We ran r2SCAN meta-GGA on Pu3F8 (space group Pm-3m) and found that its theoretical energy gap E_g in the insulating spin channel is 7.48 eV.
We ran r2SCAN meta-GGA on ZrCu2Ge2 (space group I4/mmm) and found that its optical absorption per unit volume of a small spherical particle in water between 400 and 700 nm is 16 μm²/μm³ and its optical absorption per unit volume of a small spherical particle in water between 700 and 1350 nm is 4.8 μm²/μm³.
We ran HSE06 hybrid DFT on Sr2ScMoO6 (space group P-1) and found that its size of the largest magnetic moment inside any molybdenum atomic sphere is 0.49 μ_B.
When Li2PbCdBr6 (space group R3) is calculated with r2SCAN shifted to the HSE06 gap + SOC, the direct absorption onset at α = 1 μm⁻¹ is 3.62 eV, the theoretical optical absorption onset relative to E_g is 0.04 eV, the direct absorption onset at α = 10 μm⁻¹ is 3.73 eV, the direct-transition absorption coefficient α(589 nm) is 0.00 per μm and the ideal solar cell efficiency for a 0.5 μm thick absorber with direct absorption only is 0.8 %.
We ran r2SCAN meta-GGA on La2Ni4PtAs3 (space group P-4m2) and found that its imaginary part of the dielectric constant due to interband transitions at 0.5 eV is 46, its imaginary part of the dielectric constant due to interband transitions at 0.75 eV is 24, its imaginary part of the dielectric constant due to interband transitions at 1 eV is 22, its imaginary part of the dielectric constant due to interband transitions at 1.25 eV is 30, its imaginary part of the dielectric constant due to interband transitions at 1.5 eV is 24 and its imaginary part of the dielectric constant due to interband transitions at 2 eV is 15.
We ran r2SCAN meta-GGA on Ta2V2Mo3 (space group C2/m) and found that its average Ta Bader charge is 0.22 e, its average V Bader charge is 0.54 e and its average Mo Bader charge is -0.51 e.
We ran r2SCAN meta-GGA on Y5GeSe4 (space group I4/m) and found that its average Y Bader charge is 1.72 e, its average Ge Bader charge is -2.23 e and its average Se Bader charge is -1.60 e.
We ran r2SCAN+U+rVV10 on Ag2MnAuBr6 (space group R3) and found that its NN Au–Br separation is 2.54 angstrom, its NN Ag–Br separation is 2.60 angstrom and its NN Mn–Br separation is 2.63 angstrom.
We ran r2SCAN meta-GGA on ScZnAl2 (space group Cmcm) and found that its optical absorption per unit volume of a small spherical particle in water between 400 and 700 nm is 13 μm²/μm³ and its optical absorption per unit volume of a small spherical particle in water between 700 and 1350 nm is 4.6 μm²/μm³.
We ran r2SCAN meta-GGA on Mg2Pd3Si2 (space group R3m) and found that its volume per atom is 16 Å³/atom.
We ran HSE06 hybrid DFT on C22H18Cl2N2Pd (space group P-1) and found that its theoretical smallest direct band-gap energy E_g,dir is 3.89 eV and its theoretical band-gap energy (incl. SOC) is 3.85 eV.
When Sr2ZnSi (space group Amm2) is calculated with r2SCAN meta-GGA, the shear modulus μ is 24.2 GPa, the elastic modulus (E) is 59.1 GPa, the Poisson's ratio σ is 0.22, the crystal density is 3.75 g/cm^3, the incompressibility K is 34.5 GPa and the elastic anisotropy index Aᵁ is 0.47.
When Hf5O2N5 (space group C2/m) is calculated with r2SCAN meta-GGA, the DOS at E_F with SOC is 0.08 per eV per atom and the E_coh (SOC) is 7.29 eV atom⁻¹.
We ran r2SCAN+rVV10 on YPu3Te4 (space group Cmmm) and found that its ρλ along the worst axis is 33.0 ×10⁻¹⁶ Ω m² and its spin polarization P of the electric current is -17 %.
We ran r2SCAN meta-GGA on Co3Pt (space group P4/mmm) and found that its heat of formation is 0.0 eV atom⁻¹.
When Hf3Zr2N4 (space group C2/m) is calculated with r2SCAN meta-GGA, the elastic constant C46 is 2.6 GPa.
We ran r2SCAN+rVV10 on C12H10Br3N2Sb (space group P-1) and found that its electron effective mass at 10° from the b axis is 2.7 m0, its m_e* (14° from a*) is 4.6 m0 and its m_e* at 5° from the ab-plane normal is 12 m0.
We ran r2SCAN meta-GGA on Na4Ga3Ge3O12Br (space group P-43n) and found that its average atomic basin volume of sodium from Bader analysis is 9.5 Å^3, its average atomic basin volume of gallium from Bader analysis is 9.2 Å^3, its average atomic basin volume of germanium from Bader analysis is 8.2 Å^3, its average atomic basin volume of oxygen from Bader analysis is 19.1 Å^3 and its average atomic basin volume of bromine from Bader analysis is 53.7 Å^3.
We ran r2SCAN meta-GGA on CaAg2Si2 (space group P4/nmm) and found that its lightness (L*) is 77, its colour parameter a* is 10, its CIELAB yellow-blue coordinate b* is 17 and its chroma (C*_ab) is 20.
When CuNi(CN)4 (space group Cmcm) is calculated with r2SCAN+rVV10, the NN C–N separation is 1.16 angstrom, the NN Ni–C separation is 1.83 angstrom and the NN Cu–N separation is 1.92 angstrom.
When PuCl4 (space group Cmmm) is calculated with r2SCAN+rVV10, the density-of-states mass of conduction electrons is 3.9 m0, the effective density of states at the conduction band edge at 300 K is 2e+20 cm⁻³, the energy of the next same-spin conduction band above the lowest conduction band is 0.01 eV, the energy separation to the opposite-spin conduction band minimum is 1.26 eV, the hole effective mass m_h* is 3.9 m0 and the valence-band density-of-states effective mass is 3.3 m0.
When TiNi4Ga3 (space group P4/mmm) is calculated with r2SCAN meta-GGA, the imaginary part of the dielectric constant due to interband transitions at 0.5 eV is 42, the imaginary part of the dielectric constant due to interband transitions at 0.75 eV is 30, the imaginary part of the dielectric constant due to interband transitions at 1 eV is 19, the imaginary part of the dielectric constant due to interband transitions at 1.25 eV is 19, the imaginary part of the dielectric constant due to interband transitions at 1.5 eV is 14 and the imaginary part of the dielectric constant due to interband transitions at 2 eV is 19.
We ran r2SCAN meta-GGA on VWMo (space group Amm2) and found that its reflectivity at 450 nm is 56 %, its reflectivity at 550 nm is 57 %, its reflectivity at 633 nm is 59 % and its reflectivity at 650 nm is 60 %.
When Na3CeNp2S6 (space group C2/m) is calculated with r2SCAN meta-GGA, the NN Np–S separation is 2.82 angstrom, the NN Ce–S separation is 2.86 angstrom and the NN Na–S separation is 2.94 angstrom.